{"compound": "LaGaO₃", "space_group": "Imma, orthorhombic", "method": "SevenNet-0+D3(BJ) (machine-learned potential)", "ΔH_f [eV per atom]": -2.82}